Calculated properties

[r²SCAN] ordered WGe0.5Si0.5(11-20) slab (#187), 6.3 Å thick layer: electron work function = 4.4 eV
[GGA-PBEsol] TiTaVMoSi8 (#25) (remark: doubtful: it includes the strain energy of another functional's geometry): TiTa2MoSi8–TiV2MoSi8 mixing energy (Pmm2 endmembers as reference) = 2.193 meV atom⁻¹
[GGA-PBEsol] ordered Ba0.5Sr0.5O (#12), neutral Sr_Ba, -3.6% equibiaxial strain in (11-20) ∥ cubic {110}, supercell size: 36 atoms: average displacement of first-nearest-neighbor atoms away from the defect site = -0.089 angstrom, greatest distance moved by any host atom = 0.098 angstrom
[GGA-PBEsol] A15 Nb3Al: unit-cell edge length a = 5.140 angstrom; vs observed: a = 5.19 Å (A15)
[LDA] PdCoOSe(11-20) slab (#160), 6.3 Å thick layer: electronic DOS in a window of about ±0.2 eV centered on the Fermi energy = 0.656 states/eV per atom
[HSE] Sn2GeSeTe2 (#156): calculated lowest direct bandgap = 0.601 eV
[GGA-PBEsol] ScAl3O6 (#146), N_O (site 1 of 2), 1 of 24 replaced: unit-cell edge length a = 4.925 angstrom, c = 13.24 angstrom, mean dopant-site bond length (CN = 4) = 2.026 angstrom, relative change in volume per atom = 0.606 %
[GGA-PBE] Mg3Zn5O8 (P3m1): calculated maximum bandgap in the neighbourhood of the Fermi energy = 1.620 eV, calculated ε(lowest unoccupied) − ε(highest occupied) = 1.620 eV
[r²SCAN] MgTe (P6422), (10-10) surface, 14.2 Å film: surface energy γ = 0.4 J/m2
[GGA-PBEsol] TaCo3(0001) slab (#166), 16.4 Å thick layer: electronic DOS in a window of about ±0.2 eV centered on the Fermi energy = 0.998 states/eV per atom, spin polarization ratio near the Fermi energy = -22.75 %, largest local spin magnetic moment μ_spin = 1.003 μB
[GGA-PBEsol] Ga6TeSe5, neutral V_Se (site 3 of 3) in a sheet, supercell size: 36 atoms (remark: doubtful): E_vac − E_VBM = 5.3 eV
[r2SCAN+D3(BJ)] Zr3PtS4Te4 (Pm), neutral Pt-on-Zr antisite (site 1 of 3), 24-atom cell: electronic DOS in a window of about ±0.4 eV centered on the Fermi energy = 0.173 states/eV per atom